DFT results

With DFT-r2SCAN, we obtain for the (10-17) surface of BaSrO2 in R-3m a surface energy of 0.66 J/m2.